[GGA-PBE] Al1 Ga5 N4 P2 (P3m1), neutral Al_P (next to 4 Ga), 36-atom cell: average outward relaxation of the first-neighbor shell around the defect = 0.051 Å, maximum host-atom displacement = 0.202 Å
[PBE+D3(BJ)] S3 Se3 Sn2 Ti1 (P3m1), neutral V_Sn (site 1 of 2), 36-atom cell: average outward relaxation of the first-neighbor shell around the defect = -0.211 Å, maximum host-atom displacement = 1.252 Å
[GGA-PBEsol] Ge1 O4 Ti1 (Cmmm), neutral V_O (next to 2 Ge and 1 Ti), 24-atom cell: average outward relaxation of the first-neighbor shell around the defect = 0.013 Å, maximum host-atom displacement = 0.136 Å
[GGA-PBEsol] Ge5 Sn1 (P2/m), neutral V_Sn, 24-atom cell: average outward relaxation of the first-neighbor shell around the defect = -0.279 Å, maximum host-atom displacement = 0.415 Å
[GGA-PBE] S1 Zn1 (Cm), neutral V_Zn (site 1 of 5), 30-atom cell: average outward relaxation of the first-neighbor shell around the defect = -0.035 Å, maximum host-atom displacement = 0.077 Å
[DFT-LDA] Al3 As1 Sb2 (Imm2), neutral V_Al (next to 2 As and 2 Sb), 30-atom cell: average outward relaxation of the first-neighbor shell around the defect = -0.257 Å, maximum host-atom displacement = 0.347 Å
[r²SCAN] stishovite (SiO2) (P42/mnm), neutral V_O, 24-atom cell: average outward relaxation of the first-neighbor shell around the defect = -0.045 Å, maximum host-atom displacement = 0.080 Å
[GGA-PBEsol] As4 Co3 Ni3 P2 (Cm), neutral Co_P (next to 3 Co and 2 Ni), 24-atom cell: average outward relaxation of the first-neighbor shell around the defect = 0.150 Å, maximum host-atom displacement = 0.326 Å